Simulation summary

Within DLPNO-CCSD(T)/CBS//B3LYP-D4 plus ωB97M-V/SMD solvation, the aq. reaction producing SiF2(ONH2)(OSiH3) + SiH3(OH) from SiF2(OSiH3)2 + NH2OH (undissociated solutes at 1 mol L⁻¹ in pure water, no explicit solvent molecules) (remark: checked against only a few measurements) is found to have a free energy of reaction ΔG_r (T = 25 °C) of 23.5 kJ mol⁻¹.
one Mo atom on a defect-free, freestanding hexagonal SiO2 bilayer was studied in RPBE on r²SCAN+rVV10 geometries (remark: the same calculation in r2SCAN+rVV10 missed its lab check), where its E_sheet + E_free atom − E_sheet+atom at the most stable site equals -0.17 eV and its transition-state energy for penetration relative to the free atom equals 1.87 eV.
Within HSE06, a regular O atom (as a self-trapping site) near the interface of SiO2 on Si3N4 (1.7 Å into the amorphous SiO2 from interface 2, at a site bonded to 2 Si, Fermi level at the VBM of amorphous Si3N4) (remark: one site in one model; not checked against measurements) is found to have a formation energy of the 0 charge state from the as-built neutral site of 0.00 eV.
the gas-phase dissociative electron attachment e⁻ + ZnCl(dmae) → ZnCl + dmae⁻ (dmae: 2-dimethylaminoethoxo) was studied in PBE0-D3(BJ)//ωB97X-D3(BJ) (remark: not checked against measurements), where its thermochemical threshold E_th(0 K) equals 2.40 eV.
Within r²SCAN ΔSCF on r²SCAN+rVV10 geometries, a surface O atom (bonded to Si, and to Mg of the adsorbate; 2.0 Å below the adsorbate-free surface's top heavy atom) beside the adsorbed product of the step O-H* + O-Mg(C5H5)* → (O)2Mg* + CpH (earlier: MgCp2 binds at O-H and loses Cp as CpH) on OH-terminated amorphous SiO2 (4.1 OH nm⁻²) (coverage 0.69 × 10¹⁴ cm⁻²) (remark: its lab check passed, but had no case like this; one small patch, and a learned potential made the glass; the surface is metastable, as it has a lower form; the product may have lower forms) is found to have an O 1s core ionization energy (relative to the vacuum level of the surface with no adsorbate, calibrated using one experimental peak) of 535.90 eV, a ΔE_B(O 1s) relative to the substrate line of -2.30 eV, an O 1s CLS in the initial-state approximation, relative to the substrate peak of -2.10 eV and a final-state (screening) contribution to the O 1s binding energy shift from the substrate line of -0.20 eV.
Within optB88-vdW//rev-vdW-DF2, the dissociation of adsorbed RuF3 into adsorbed RuF2 and F on Ru(0001) (remark: this method puts whole depositions too far uphill) is found to have a surface reaction energy ΔE, each adsorbate in its own cell of 0.03 eV.
Within r²SCAN, silicon on the indium sublattice at the P-core 90° Shockley partial dislocation in indium monophosphide in F-43m, No. 216 (Burgers vector 1/6⟨112⟩, line along ⟨110⟩, glide plane (111), core structure: glide set, with the double-period reconstruction, one defect per 16.7 Å of line) (remark: this method missed its lab check in Si; includes the potential of a charged line, which depends on the cell) is found to have a defect–dislocation interaction energy at defect charge q = +1, with attraction counted as positive of 0.27 eV.
Within HISS, Co on the Hf site (CoHf) in ordered Hf0.5Zr0.5O2 in Pc, No. 7 (total magnetic moment 4 μB for q = +1 and 5 μB for q = 0, metastable configuration at q = +1) (remark: the same atoms are lower as another defect; may be a broken-symmetry spin state; the host itself traps this carrier about as well; this method missed its lab check) is found to have a (0/+) thermodynamic transition level above the valence band edge of 0.86 eV and a (0/+) thermodynamic transition level below the conduction band edge of 5.63 eV.
Within r²SCAN on r²SCAN+rVV10 geometries, the reaction Al-O + H2O → Al-OH + H-O of one molecule with one Al-O bond in a-Al2SiO5 (reaction at one typical 1.87 Å bond, where the attacked Al has 5 O ligands and the departing O binds 4 Al at 84°, 123° and 138° to that bond) (remark: barely checked against measurements; a learned potential made the glass; probably about 0.2 eV too low, to judge by coupled cluster on molecules; the search is unsure in glasses with a metal; the highest of 2 saddles) is found to have an E_TS (vs. free gas + empty glass) of 1.92 eV.
Sb substituting for S in free-standing monolayer 1T-SnS2 was studied in dielectric-dependent range-separated hybrid r²SCAN (remark: the same atoms are lower as another defect; such values missed their lab check), where its (+/2+) thermodynamic transition level above the valence band edge equals 0.95 eV, its (+/2+) thermodynamic transition level below the conduction band edge equals 2.63 eV, its ε(+2/+1) vs. vacuum equals -7.07 eV, its (0/+) thermodynamic transition level above the valence band edge equals 1.73 eV, its (0/+) thermodynamic transition level below the conduction band edge equals 1.85 eV and its ε(+1/0) vs. vacuum equals -6.29 eV.
gaseous LaF⁺ (doublet, cation of: lanthanum monofluoride) was studied in ωB97X-D3(BJ), where its distance between La and F equals 2.055 Å.
a vacuum-separated ZrO2 (111) slab containing 3 cation planes and constructed from the cubic structure (space group Fm-3m) (clean surface, symmetry-constrained) was studied in r²SCAN+rVV10 (remark: not checked against measurements; keeps its phase only while its symmetry is held), where its mean cation–anion bond length in cation layer 1 (numbered from the surface, average of the two faces) equals 2.200 Å and its mean cation–anion bond length in cation layer 2 (numbered from the surface, average of the two faces) equals 2.192 Å.